DFT results

DFT (r2SCAN) run on a-InGaZnO₄ cooled at a rate of 270 × 10¹² K/s, O atom (bonded to 1 In, 1 Ga and 1 Zn; 2.75 Å from the defect) at an O vacancy (charge +2; the missing O was bonded to 2 In and 2 Zn; nearest metals Zn at 1.6 Å, Zn at 1.9 Å, In at 2.5 Å, In at 2.6 Å and Ga at 3.0 Å) (remark: such values missed their lab check; a learned potential made the glass; includes a lasting rearrangement of the glass; the sign means little, as η is near 1) finished: ¹⁷O quadrupole coupling C_Q (eQV_zz/h) = -3.95 MHz, quadrupolar asymmetry parameter η_Q = 0.95
HSE06 on r2SCAN geometries run on amorphous InGaZnO_x (In/Ga/Zn molar ratio 5/1/6), O atom (bonded to 2 In and 2 Zn; 3.09 Å from the defect) at an O vacancy (charge 0; the missing O was bonded to 2 In and 2 Zn; nearest metals Zn at 2.1 Å, In at 2.3 Å, Zn at 2.3 Å, In at 2.5 Å and Zn at 2.9 Å) (remark: such values missed their lab check; a learned potential made the glass; it may ionize in a larger cell) finished: ¹⁷O quadrupole coupling C_Q (eQV_zz/h) = -3.38 MHz
r2SCAN-D4//ωB97X-D3(BJ) run on electron-impact dissociative attachment of CH₃CF₂ gas forming CH₃CF and F⁻, parent molecule: 1,1-difluoroethyl radical (remark: not checked against measurements) finished: E_th (thermochemical, 0 K) = 1.70 eV
transition-state theory on PBEsol with r2SCAN+rVV10's prefactor run on H adatom on Mo(110) (remark: the same calculation in r2SCAN+rVV10 missed its lab check on barriers; only a scale, as the barrier is under 3 kT) finished: single-path hopping rate in the most favourable direction at 250 °C = 1.2e+12 s⁻¹, single-path hopping rate in the most favourable direction at 400 °C = 2.1e+12 s⁻¹
r2SCAN molecular dynamics run on SiO2, recoiling O atom, α-quartz structure, bonded to 2 Si, 180-atom cell at 0 K, kicked about 3° off [11-20], 22° from pointing at a bonded neighbour, on a line that passes 0.3 Å from the O atom 4.9 Å ahead (remark: this method missed its lab check in oxides) finished: minimum recoil energy to leave any persistent lattice defect = 37.4 eV, threshold displacement energy for Frenkel pair formation (not necessarily involving the struck atom) = 41.0 eV
rev-vdW-DF2 run on the reaction CH3CH2CH* → CH3CH2C* + H* on Al-terminated Al3Ti(110) (remark: not checked against measurements) finished: ΔE of reaction with adsorbates at infinite separation = 0.18 eV
hybrid DFT (HSE06) run on an O vacancy in amorphous In-Ga-Zn oxide (In:Ga:Zn = 1:1:2) (remark: a learned potential made the glass; not checked against measurements; the RPA puts such levels lower in energy; some of its traps are shallow in r2SCAN, and may ionise in a larger cell) finished: site-to-site standard deviation of the +2/0 thermodynamic transition level = 0.28 eV, standard deviation of the (+2/0) charge transition level over sites, after any downhill hop in each charge state = 0.35 eV, standard deviation across sites of the ε(+2/0) level, with the +2 and 0 states at the same site = 0.27 eV
hybrid DFT (HSE06) run on Ca₂Ag₇ in Cmcm, no. 63, at the r2SCAN equilibrium geometry, lattice constants ordered b < a < c finished: G/A (ballistic) across (001) = 0.487 ×10¹⁵ S/m², G/A (ballistic) across (100) = 0.451 ×10¹⁵ S/m², G/A (ballistic) across (010) = 0.438 ×10¹⁵ S/m², G/A (ballistic) across (110) = 0.442 ×10¹⁵ S/m², G/A (ballistic) across (101) = 0.469 ×10¹⁵ S/m², G/A (ballistic) across (011) = 0.451 ×10¹⁵ S/m²
r2SCAN + Landauer transport run on asymmetric 51° (7 1̄ 2)/(5 3̄ 2̄) bicrystal boundary in TiSi (FeB prototype) (remark: this method missed its lab check on pure metals' clean boundaries; a lower structure may exist) finished: areal resistance = 6.05 fΩ m², 1 − T̄ for electrons incident from the (7 1̄ 2) grain (T̄ = mean transmission probability) = 59.0 %, 1 − T̄ for electrons incident from the (5 3̄ 2̄) grain (T̄ = mean transmission probability) = 59.3 %, ballistic Landauer conductance per unit area = 0.09786 ×10¹⁵ S/m²
HSE06-D3(BJ)//r2SCAN+rVV10 with a ωB97M-V cluster correction run on hydrogen-passivated (2×1) reconstruction of the silicon (001) surface, outside the reaction site, reaction SiHCl3(g) → SiCl3* + H* (dissociative adsorption) at the two atoms of one dimer (bare Si and bare Si), 2.36 nm² surface cell (remark: r2SCAN+rVV10 missed its lab check on barriers) finished: activation barrier relative to the adsorbed state = 0.44 eV, apparent barrier referenced to separated reactants = -0.05 eV, E_a,rev = 2.63 eV, overall reaction barrier, maximum energy rise from any state to a subsequent state = 0.44 eV
rev-vdW-DF2 run on surface reaction Al(CH₂CHCH₂)I_ads → AlI_ads + CH₂CHCH₂_ads at the Al/Rh-terminated (110) surface of RhAl (remark: this method puts whole depositions too far uphill) finished: ΔE of reaction with adsorbates at infinite separation = -0.27 eV
r2SCAN+rVV10 run on zinc- and hafnium-codoped wurtzite GaN, with 16.7% and 16.7% of cation sites occupied, respectively, film orientation (0001), +2% biaxial strain, Ga₃₂Zn₈Hf₈N₄₈ simulation cell, one quasi-random structure finished: ECN of N = 3.9, mean interatomic distance from N to its bonded neighbors = 1.996 Å
rev-vdW-DF2 run on H loss from cyclo[CH₂CH₂CH₂CH₂CH₂]* to the surface, giving cyclo[CH₂CH₂CH₂CH₂CH]* + H*, on W(110) finished: stretched C-H bond length in the TS geometry (bond breaking) = 1.56 Å, modulus of the imaginary harmonic frequency of the transition structure on a rigid slab = 834 cm^-1, q_Bader(ads) at the TS = -0.38 e, E_ZPE(TS) − E_ZPE(IS) = -0.14 eV
DFT (r2SCAN) run on ZnS in F-43m, Co on Zn's site at the intrinsic stacking fault on (111), charge 0 (remark: not checked against measurements) finished: E_seg at the site nearest the fault plane, negative for binding = 0.026 eV, ΔE_seg (most favorable site near the fault, negative = segregation favored) = 0.001 eV, Δγ per 1% of sites (dilute random solution estimate) = 0.6 mJ/m²
rev-vdW-DF2 run on surface decomposition of CH₃NCH* to CH₂NCH* + H* on the Al termination of θ-CuAl₂(001) (remark: this method missed its lab check) finished: activation energy (E_a) relative to the adsorbed reactant state = 0.90 eV
HSE06 on r2SCAN geometries run on amorphous In-Ga oxide (In:Ga = 1:5), O atom (bonded to 3 Ga; 2.69 Å from the defect) at an O vacancy (charge 0; the missing O was bonded to 3 Ga; nearest metals Ga at 1.5 Å, Ga at 1.8 Å, Ga at 2.1 Å, Ga at 3.2 Å and Ga at 3.5 Å) (remark: such values missed their lab check; a learned potential made the glass) finished: ¹⁷O quadrupole coupling C_Q (eQV_zz/h) = 5.19 MHz
DFT (r2SCAN) run on GeTe in R3m, no. 160, polar rhombohedral structure, in tension along [10-10], other stresses relaxed finished: separation of the germanium–tellurium neighbours most extended by the load at 0% applied tensile strain = 2.817 Å, separation of the germanium–tellurium neighbours most extended by the load at 1% applied tensile strain = 2.838 Å, separation of the germanium–tellurium neighbours most extended by the load at 1.75% applied tensile strain = 2.863 Å, separation of the germanium–tellurium neighbours most extended by the load at 2.1% applied tensile strain = 2.882 Å
binary-encounter-Bethe (BEB) theory on Hartree-Fock orbitals with an ωB97M-V threshold run on gaseous FeCp(SiH3)(CO), name: carbonyl(cyclopentadienyl)(silyl)iron (remark: not checked against measurements; Hartree-Fock's electronic state may differ from DFT's) finished: Maxwell-averaged electron ionisation rate coefficient ⟨σv⟩ at T_e = 2 eV = 8.4e-16 m³/s, Maxwell-averaged electron ionisation rate coefficient ⟨σv⟩ at T_e = 3 eV = 5.2e-15 m³/s, Maxwell-averaged electron ionisation rate coefficient ⟨σv⟩ at T_e = 5 eV = 2.9e-14 m³/s, Maxwell-averaged electron ionisation rate coefficient ⟨σv⟩ at T_e = 10 eV = 1.4e-13 m³/s
LAK on r2SCAN geometries run on amorphous InGaZnO_x (In/Ga/Zn molar ratio 1/1/4), H atom (of a hydroxyl; nearest O at 0.971 and 2.39 Å; its O has Zn at 2.06 Å (which has 5 O), In at 2.12 Å (6 O)) at interstitial H (charge -1; as a hydroxyl; nearest metals In at 2.4 Å, Zn at 2.5 Å, In at 2.6 Å, Zn at 2.6 Å and Ga at 3.5 Å) (remark: such values missed their lab check, which had only other elements; a learned potential made the glass; it may ionize in a larger cell; metals trap two of the electrons, and in HSE06 such forms are almost never as stable as charge +1) finished: nuclear quadrupole coupling constant C_Q of ²H = 0.282 MHz, quadrupolar asymmetry parameter η_Q = 0.03
HSE06 on r2SCAN+rVV10 geometries run on polar orthorhombic ZrO₂ doped with 12.5% Ce (cation-site basis), dopant-ordered by filling adjacent cation planes perpendicular to the Pca2_1 c axis in turn, uniform P → −P switching, polar ↔ spacer layer conversion, unstressed Zr₂₈Ce₄O₆₄ cell finished: calculated band gap (at the transition state) = 3.9 eV
LAK on r2SCAN geometries run on indium zinc oxide (amorphous, 1 In per 1 Zn), Zn atom (bonded to 4 O; 3.99 Å from the defect) at interstitial H (charge -1; as a hydroxyl; nearest metals Zn at 2.4 Å, Zn at 2.6 Å, Zn at 2.7 Å, Zn at 2.7 Å and Zn at 2.9 Å) (remark: such values missed their lab check; a learned potential made the glass; it may ionize in a larger cell; metals trap two of the electrons, and in HSE06 such forms are almost never as stable as charge +1; includes a lasting rearrangement of the glass) finished: ⁶⁷Zn C_Q = 14.8 MHz
B2GP-PLYP-D3(BJ)//ωB97X-D3(BJ) run on the gas-phase dissociative electron attachment e⁻ + WO2Et2 → WO2Et⁻ (rearranged) + C2H5 (remark: not checked against measurements) finished: E_th (thermochemical, 0 K) = 0.27 eV
CCSD(T)//ωB97X-D3(BJ) run on gaseous Ni(CNMe), name: (methyl isocyanide)nickel (remark: not checked against measurements) finished: EA (adiabatic) = -0.07 eV, vertical photodetachment energy of the anion = 0.18 eV
r2SCAN+rVV10 run on polar orthorhombic (Pca21) Hf0.5Zr0.5O2 with Al on 6.25% of the cation sites and compensating vacancies on 1.56% of the O sites, clamped to the polar phase's (111) plane at +1% biaxial strain, in its own lowest orientation, one quasi-random Hf15Zr15Al2O63 cell finished: average Bader charge per Al atom = 2.59 e, average Bader charge per Hf atom = 2.73 e, average Bader charge per Zr atom = 2.69 e, average Bader charge per O atom = -1.37 e
DFT-LDA run on wurtzite GaN with In on 16.7% of the cation sites, (0001) film at -3% biaxial strain, one quasi-random Ga40In8N48 cell (remark: not checked against measurements) finished: c-axis longitudinal speed of sound under open-circuit conditions = 8.03 km/s
HSE06 (relaxed in HSE06) run on Cl on O's site in amorphous In-Ga oxide (In:Ga = 1:1) (remark: a learned potential made the glass; not checked against measurements; the sites that gave a value needn't be typical) finished: site-to-site standard deviation of the oxygen vacancy filling energy (from ½Cl₂, charge 0 → +1, E_F at the conduction band minimum) = 0.54 eV
DFT (r2SCAN) run on CoSi₂ in Fm3̄m, no. 225, freestanding nanowire (growth direction [100], diameter 1.2 nm), Co₁₆Si₃₂ per period, 48 atoms in total (remark: magnetic here, unlike the bulk, perhaps spuriously; functionals differ widely on its moments; its moments gain little, and may vanish with more k-points) finished: density of states at the Fermi level = 0.257 states/(eV atom)
PBE0-D3(BJ)//ωB97X-D3(BJ) run on gas-phase dissociative ionization e⁻ + SiHEt2 → SiHEt⁺ + C2H5 + 2 e⁻ (remark: not checked against measurements) finished: E_th (thermochemical, 0 K) = 10.52 eV
LC-ωPBE-D3(BJ)/SMD//B3LYP-D4 with no outer waters run on ligand substitution [Cr(HO₂)₂(H₂O)₄]⁺ + HO₂⁻ → [Cr(HO₂)₃(H₂O)₃] + H₂O in aqueous solution, ligand, in any protonation state: peroxide (remark: the same calculation in ωB97M-V/SMD missed its lab check; the method's mean absolute error on like measurements is 8.8 log units) finished: log10 K_assoc at T = 25 °C = 14.2
hybrid DFT (HSE06) run on Cl_O defect in a-Ga-Zn-O (Ga/Zn = 1/1), O site, originally CN = 3 with r(O–Ga) = 1.83, 1.88 Å and r(O–Zn) = 1.99 Å (remark: a learned potential made the glass; not checked against measurements; one site in one model; includes a lasting rearrangement of the glass) finished: (+1/-1) level's depth below the conduction band minimum = -0.05 eV
r2SCAN ΔSCF on r2SCAN+rVV10 geometries run on pristine NiAl(110), C atom (bonded to 2 H, C and S) of intact adsorbed EtSH, adsorbate coverage of 1.08 per nm² (remark: not checked against measurements) finished: core-level C 1s binding-energy shift (relative to C bonded to 2 H, C and S in gaseous EtSH, after adding the adsorbate-free surface's work function) = -1.36 eV, initial-state part of the C 1s shift (relative to C bonded to 2 H, C and S in gaseous EtSH, after adding the adsorbate-free surface's work function) = 1.22 eV, final-state (screening) part of the C 1s shift (relative to C bonded to 2 H, C and S in gaseous EtSH, after adding the adsorbate-free surface's work function) = -2.58 eV
DFT (r2SCAN) run on h-BN-like bulk AlN (layers kept flat) with 16.7 cat.% B overall and alternating B-containing and B-free basal planes, Al₄₀B₈N₄₈ periodic cell, no epitaxial constraint, relaxed lattice (remark: not checked against measurements) finished: total energy difference with respect to the wurtzite phase = 317.3 meV per formula unit